{"compound": "Ga2O3 with an amorphous structure", "system": "O atom (neighbours Ga at 1.86 Å (which has 3 O), Ga at 1.88 Å (5 O), Ga at 1.91 Å (4 O); 2.6 Å from the defect) at an O vacancy holding one H (charge 0; as H on metal; the missing O was bonded to 3 Ga; nearest metals Ga at 1.9 Å, Ga at 2.0 Å, Ga at 3.0 Å, Ga at 3.0 Å and Ga at 3.0 Å)", "method": "HSE06 on r2SCAN geometries", "remark": "a learned potential made the glass; this form is never the stable one in HSE06", "integrated s spin density within the atom's PAW sphere [electrons]": 0.011, "on-site p spin magnetisation within the PAW radius [electrons]": 0.054}
{"compound": "a-InGaZnO4 (low density, 5.24 g/cc)", "system": "In atom (neighbours O at 2.13, 2.15, 2.17, 2.18, 2.22 and 2.45 Å; nearest metal In at 3.22 Å; 4.48 Å from the defect) at an O vacancy (charge +1; the missing O was bonded to 2 In and 1 Zn; nearest metals In at 2.0 Å, In at 2.0 Å, Zn at 2.2 Å, Zn at 3.1 Å and Ga at 3.1 Å)", "method": "LAK on r2SCAN geometries", "remark": "a learned potential made the glass; this form is never the stable one in HSE06", "integrated s spin density within the atom's PAW sphere [electrons]": 0.003, "on-site p spin magnetisation within the PAW radius [electrons]": 0.001, "d contribution to the atomic spin moment inside the PAW sphere [electrons]": 0.001}
{"compound": "amorphous Ga-Zn-O with Ga:Zn = 1:1", "system": "Zn atom (neighbours O at 1.93, 2.01, 2.05 and 2.06 Å; H at 1.73 Å; nearest metal Zn at 2.97 Å; 1.73 Å from the defect) at interstitial H (charge 0; as H on metal; nearest metals Zn at 1.7 Å, Zn at 2.0 Å, Ga at 3.0 Å, Ga at 3.1 Å and Ga at 3.1 Å)", "method": "r2SCAN", "remark": "a learned potential made the glass; this form is never the stable one in HSE06", "integrated s spin density within the atom's PAW sphere [electrons]": -0.001, "on-site p spin magnetisation within the PAW radius [electrons]": 0.005, "d contribution to the atomic spin moment inside the PAW sphere [electrons]": 0.096}
{"compound": "amorphous In-Ga-Zn oxide (In:Ga:Zn = 1:1:2)", "system": "O atom (neighbours Zn at 1.99 Å (which has 4 O), In at 2.07 Å (4 O), In at 2.17 Å (6 O); 2.83 Å from the defect) at an O vacancy (charge +1; the missing O was bonded to 2 In and 1 Ga; nearest metals In at 2.1 Å, Ga at 2.5 Å, In at 2.6 Å, Zn at 3.1 Å and In at 4.0 Å)", "method": "r2SCAN", "remark": "a learned potential made the glass; this form is never the stable one in HSE06", "integrated s spin density within the atom's PAW sphere [electrons]": 0.005, "on-site p spin magnetisation within the PAW radius [electrons]": 0.054}
{"compound": "amorphous In-Ga-Zn-O (In:Ga:Zn = 3:1:2)", "system": "O atom (neighbours Ga at 1.90 Å (which has 4 O), Zn at 2.04 Å (3 O), In at 2.17 Å (6 O), In at 2.49 Å (6 O); 3.14 Å from the defect) at an O vacancy (charge +1; the missing O was bonded to 1 In, 1 Ga and 2 Zn; nearest metals Zn at 2.1 Å, Zn at 2.1 Å, In at 2.5 Å, Ga at 2.9 Å and Ga at 3.2 Å)", "method": "r2SCAN", "remark": "a learned potential made the glass; it may ionize in a larger cell; this form is never the stable one in HSE06", "integrated s spin density within the atom's PAW sphere [electrons]": 0.007, "on-site p spin magnetisation within the PAW radius [electrons]": 0.029}
{"compound": "amorphous Ga-Zn-O with Ga:Zn = 1:5", "system": "Zn atom (neighbours O at 1.95, 2.00, 2.05 and 2.07 Å; nearest metal Zn at 2.74 Å; 3.98 Å from the defect) at an O vacancy (charge +1; the missing O was bonded to 4 Zn; nearest metals Zn at 1.8 Å, Zn at 2.1 Å, Zn at 2.3 Å, Zn at 2.5 Å and Zn at 3.4 Å)", "method": "HSE06 on r2SCAN geometries", "remark": "a learned potential made the glass; this form is never the stable one in HSE06", "integrated s spin density within the atom's PAW sphere [electrons]": 0.003, "on-site p spin magnetisation within the PAW radius [electrons]": 0.002, "d contribution to the atomic spin moment inside the PAW sphere [electrons]": 0.001}
{"compound": "amorphous Ga-Zn oxide (Ga:Zn = 2:1)", "system": "Ga atom (neighbours O at 1.81, 1.85, 1.88 and 1.88 Å; nearest metal Ga at 3.01 Å; 4.17 Å from the defect) at an O vacancy (charge +1; the missing O was bonded to 2 Ga and 1 Zn; nearest metals Ga at 1.5 Å, Zn at 2.3 Å, Ga at 2.4 Å, Ga at 3.0 Å and Ga at 3.1 Å)", "method": "LAK on r2SCAN geometries", "remark": "a learned potential made the glass; this form is never the stable one in HSE06", "integrated s spin density within the atom's PAW sphere [electrons]": 0.002, "on-site p spin magnetisation within the PAW radius [electrons]": 0.003, "d contribution to the atomic spin moment inside the PAW sphere [electrons]": 0.001}
{"compound": "amorphous Ga-Zn-O with Ga:Zn = 1:2", "system": "Zn atom (neighbours O at 1.90, 1.95 and 1.99 Å; nearest metal Zn at 2.67 Å; 1.75 Å from the defect) with the most spin in its sphere at an O vacancy (charge +1; the missing O was bonded to 4 Zn; nearest metals Zn at 1.7 Å, Zn at 1.7 Å, Zn at 2.2 Å, Zn at 3.2 Å and Zn at 3.3 Å)", "method": "HSE06 on r2SCAN geometries", "remark": "a learned potential made the glass; the structure isn't a minimum in HSE06; this form is never the stable one in HSE06", "integrated s spin density within the atom's PAW sphere [electrons]": 0.070, "on-site p spin magnetisation within the PAW radius [electrons]": 0.073, "d contribution to the atomic spin moment inside the PAW sphere [electrons]": 0.005}
{"compound": "amorphous In-Ga-Zn-O (In:Ga:Zn = 1:3:6)", "system": "H atom (neighbours Ga at 1.59 Å (which has 3 O), Zn at 1.72 Å (4 O); nearest O at 2.29 and 2.48 Å) at an O vacancy holding one H (charge 0; as H on metal; the missing O was bonded to 1 Ga and 3 Zn; nearest metals Zn at 1.6 Å, Zn at 1.7 Å, Zn at 1.8 Å, Zn at 3.5 Å and Zn at 3.5 Å)", "method": "LAK on r2SCAN geometries", "remark": "a learned potential made the glass; this form is never the stable one in HSE06", "integrated s spin density within the atom's PAW sphere [electrons]": 0.004}
{"compound": "amorphous In-Ga-Zn-O (In:Ga:Zn = 2:1:2)", "system": "In atom (neighbours O at 2.10, 2.12, 2.13, 2.20, 2.21 and 2.60 Å; nearest metal Ga at 2.92 Å; 4.95 Å from the defect) at an O vacancy (charge +1; the missing O was bonded to 1 In, 1 Ga and 1 Zn; nearest metals Ga at 1.9 Å, Zn at 2.1 Å, Zn at 2.6 Å, In at 3.0 Å and Ga at 3.7 Å)", "method": "LAK on r2SCAN geometries", "remark": "a learned potential made the glass; this form is never the stable one in HSE06", "integrated s spin density within the atom's PAW sphere [electrons]": 0.003, "on-site p spin magnetisation within the PAW radius [electrons]": 0.005, "d contribution to the atomic spin moment inside the PAW sphere [electrons]": 0.002}
{"compound": "amorphous In-Ga-O with In:Ga = 1:1", "system": "O atom (neighbours Ga at 1.84 Å (which has 4 O), Ga at 1.90 Å (5 O), In at 2.19 Å (4 O); 3.21 Å from the defect) at an O vacancy holding one H (charge 0; as H on metal; the missing O was bonded to 3 In; nearest metals In at 1.9 Å, In at 2.1 Å, Ga at 3.2 Å, In at 3.3 Å and In at 3.5 Å)", "method": "LAK on r2SCAN geometries", "remark": "a learned potential made the glass; it may ionize in a larger cell; this form is never the stable one in HSE06", "integrated s spin density within the atom's PAW sphere [electrons]": 0.011, "on-site p spin magnetisation within the PAW radius [electrons]": 0.067}
{"compound": "amorphous In-Ga-Zn oxide (In:Ga:Zn = 1:4:1)", "system": "Zn atom (neighbours O at 1.95, 1.97, 2.05 and 2.09 Å; nearest metal Ga at 3.21 Å; 3.27 Å from the defect) at an O vacancy (charge +1; the missing O was bonded to 3 Ga; nearest metals Ga at 1.8 Å, Ga at 2.4 Å, Ga at 2.8 Å, Ga at 2.9 Å and Ga at 3.1 Å)", "method": "LAK on r2SCAN geometries", "remark": "a learned potential made the glass; this form is never the stable one in HSE06", "integrated s spin density within the atom's PAW sphere [electrons]": 0.000, "on-site p spin magnetisation within the PAW radius [electrons]": 0.000, "d contribution to the atomic spin moment inside the PAW sphere [electrons]": 0.005}
{"compound": "amorphous In-Ga-Zn-O (In:Ga:Zn = 4:2:3)", "system": "O atom (neighbours Ga at 1.84 Å (which has 3 O), Zn at 1.97 Å (4 O), In at 2.11 Å (5 O), In at 2.63 Å (6 O); 2.82 Å from the defect) at an O vacancy (charge +1; the missing O was bonded to 1 In, 1 Ga and 1 Zn; nearest metals Ga at 1.7 Å, In at 2.0 Å, Zn at 2.3 Å, In at 3.2 Å and Zn at 3.4 Å)", "method": "HSE06 on r2SCAN geometries", "remark": "a learned potential made the glass; this form is never the stable one in HSE06", "integrated s spin density within the atom's PAW sphere [electrons]": 0.003, "on-site p spin magnetisation within the PAW radius [electrons]": 0.051}
{"compound": "amorphous In-Ga-Zn-O (In:Ga:Zn = 1:1:4)", "system": "Ga atom (neighbours O at 1.92, 1.94, 1.94 and 2.03 Å; nearest metal Zn at 2.80 Å; 1.77 Å from the defect) with the most spin in its sphere at an O vacancy (charge +1; the missing O was bonded to 1 In, 1 Ga and 2 Zn; nearest metals Ga at 1.8 Å, Zn at 2.2 Å, In at 2.5 Å, Zn at 2.6 Å and Zn at 3.2 Å)", "method": "LAK on r2SCAN geometries", "remark": "a learned potential made the glass; this form is never the stable one in HSE06", "integrated s spin density within the atom's PAW sphere [electrons]": 0.087, "on-site p spin magnetisation within the PAW radius [electrons]": 0.075, "d contribution to the atomic spin moment inside the PAW sphere [electrons]": 0.013}
{"compound": "amorphous In-Ga-Zn-O (In:Ga:Zn = 3:2:1)", "system": "H atom (neighbours Zn at 1.68 Å (which has 4 O); nearest O at 2.27 and 2.62 Å) at interstitial H (charge 0; as H on metal; nearest metals Zn at 1.7 Å, Ga at 2.5 Å, In at 2.8 Å, Ga at 2.9 Å and In at 2.9 Å)", "method": "HSE06 on r2SCAN geometries", "remark": "a learned potential made the glass; this form is never the stable one in HSE06", "integrated s spin density within the atom's PAW sphere [electrons]": 0.236}
{"compound": "amorphous In-Ga-O with In:Ga = 3:1", "system": "O atom (neighbours In at 2.06 Å (which has 4 O), In at 2.14 Å (5 O), In at 2.30 Å (6 O), In at 2.41 Å (6 O); 2.82 Å from the defect) at an O vacancy (charge +1; the missing O was bonded to 3 In; nearest metals In at 2.1 Å, In at 2.3 Å, In at 2.4 Å, In at 2.8 Å and Ga at 3.7 Å)", "method": "r2SCAN", "remark": "a learned potential made the glass; it may ionize in a larger cell; this form is never the stable one in HSE06", "integrated s spin density within the atom's PAW sphere [electrons]": 0.008, "on-site p spin magnetisation within the PAW radius [electrons]": 0.057}
{"compound": "amorphous In-Ga-Zn-O (In:Ga:Zn = 1:3:2)", "system": "In atom (neighbours O at 2.11, 2.15, 2.15, 2.19 and 2.25 Å; H at 2.17 Å; nearest metal Ga at 2.99 Å; 2.17 Å from the defect) at interstitial H (charge 0; as H on metal; nearest metals Zn at 1.9 Å, In at 2.2 Å, Ga at 2.2 Å, Ga at 3.1 Å and Ga at 3.3 Å)", "method": "HSE06 on r2SCAN geometries", "remark": "a learned potential made the glass; the structure isn't a minimum in HSE06; this form is never the stable one in HSE06", "integrated s spin density within the atom's PAW sphere [electrons]": -0.009, "on-site p spin magnetisation within the PAW radius [electrons]": -0.006, "d contribution to the atomic spin moment inside the PAW sphere [electrons]": 0.005}
{"compound": "amorphous In-Ga-Zn-O (In:Ga:Zn = 1:2:1)", "system": "In atom (neighbours O at 2.09, 2.10, 2.13 and 2.22 Å; H at 2.23 Å; nearest metal Ga at 2.76 Å; 1.84 Å from the defect) at an O vacancy holding one H (charge 0; as H on metal; the missing O was bonded to 1 In, 2 Ga and 1 Zn; nearest metals Ga at 1.7 Å, In at 1.8 Å, Ga at 2.1 Å, Zn at 2.6 Å and Zn at 3.6 Å)", "method": "r2SCAN", "remark": "a learned potential made the glass; this form is never the stable one in HSE06", "integrated s spin density within the atom's PAW sphere [electrons]": 0.045, "on-site p spin magnetisation within the PAW radius [electrons]": 0.054, "d contribution to the atomic spin moment inside the PAW sphere [electrons]": 0.015}
{"compound": "amorphous In-Ga oxide (In:Ga = 1:2)", "system": "O atom (neighbours Ga at 1.92 Å (which has 5 O), In at 2.12 Å (6 O), In at 2.12 Å (4 O); 4.43 Å from the defect) at an O vacancy holding one H (charge 0; as H on metal; the missing O was bonded to 1 In and 2 Ga; nearest metals Ga at 1.6 Å, Ga at 1.7 Å, In at 2.9 Å, Ga at 3.1 Å and Ga at 3.2 Å)", "method": "r2SCAN", "remark": "a learned potential made the glass; this form is never the stable one in HSE06", "integrated s spin density within the atom's PAW sphere [electrons]": 0.005, "on-site p spin magnetisation within the PAW radius [electrons]": 0.056}
{"compound": "amorphous Ga-Zn-O with Ga:Zn = 5:1", "system": "H atom (neighbours Ga at 1.68 Å (which has 4 O), Ga at 1.86 Å (3 O); nearest O at 2.48 and 2.60 Å) at an O vacancy holding one H (charge 0; as H on metal; the missing O was bonded to 3 Ga; nearest metals Ga at 1.5 Å, Ga at 1.8 Å, Ga at 2.1 Å, Ga at 3.2 Å and Ga at 3.7 Å)", "method": "r2SCAN", "remark": "a learned potential made the glass; this form is never the stable one in HSE06", "integrated s spin density within the atom's PAW sphere [electrons]": 0.053}
{"compound": "amorphous In-Zn-O with In:Zn = 5:1", "system": "In atom (neighbours O at 2.05, 2.09, 2.11, 2.18 and 2.23 Å; nearest metal In at 3.26 Å; 2.74 Å from the defect) at an O vacancy (charge +1; the missing O was bonded to 3 In and 1 Zn; nearest metals In at 1.7 Å, Zn at 2.4 Å, In at 2.7 Å, In at 2.9 Å and In at 2.9 Å)", "method": "r2SCAN", "remark": "a learned potential made the glass; it may ionize in a larger cell; this form is never the stable one in HSE06", "integrated s spin density within the atom's PAW sphere [electrons]": 0.009, "on-site p spin magnetisation within the PAW radius [electrons]": 0.005, "d contribution to the atomic spin moment inside the PAW sphere [electrons]": 0.003}
{"compound": "amorphous In-Zn oxide (In:Zn = 1:5)", "system": "In atom (neighbours O at 2.11, 2.12, 2.17, 2.20 and 2.26 Å; nearest metal In at 3.10 Å; 5.67 Å from the defect) at an O vacancy (charge +1; the missing O was bonded to 3 In; nearest metals In at 1.9 Å, In at 2.2 Å, In at 2.9 Å, Zn at 3.1 Å and Zn at 3.2 Å)", "method": "r2SCAN", "remark": "a learned potential made the glass; it may ionize in a larger cell; this form is never the stable one in HSE06", "integrated s spin density within the atom's PAW sphere [electrons]": 0.001, "on-site p spin magnetisation within the PAW radius [electrons]": 0.000, "d contribution to the atomic spin moment inside the PAW sphere [electrons]": 0.000}
{"compound": "amorphous In-Ga-O with In:Ga = 1:5", "system": "In atom (neighbours O at 2.06, 2.08, 2.09, 2.12 and 2.17 Å; nearest metal Ga at 3.13 Å; 4.52 Å from the defect) at an O vacancy (charge +1; the missing O was bonded to 3 Ga; nearest metals Ga at 1.7 Å, Ga at 2.7 Å, Ga at 2.7 Å, Ga at 3.2 Å and Ga at 3.3 Å)", "method": "r2SCAN", "remark": "a learned potential made the glass; this form is never the stable one in HSE06", "integrated s spin density within the atom's PAW sphere [electrons]": 0.008, "on-site p spin magnetisation within the PAW radius [electrons]": 0.004, "d contribution to the atomic spin moment inside the PAW sphere [electrons]": 0.001}
{"compound": "amorphous In-Ga-Zn-O (In:Ga:Zn = 5:1:6)", "system": "O atom (neighbours Zn at 2.12 Å (which has 5 O), In at 2.13 Å (4 O), In at 2.15 Å (4 O); 2.11 Å from the defect) at an O vacancy (charge +1; the missing O was bonded to 2 In and 2 Zn; nearest metals Zn at 2.0 Å, In at 2.0 Å, In at 2.1 Å, Zn at 2.2 Å and Zn at 3.1 Å)", "method": "r2SCAN", "remark": "a learned potential made the glass; it may ionize in a larger cell; this form is never the stable one in HSE06", "integrated s spin density within the atom's PAW sphere [electrons]": 0.006, "on-site p spin magnetisation within the PAW radius [electrons]": 0.066}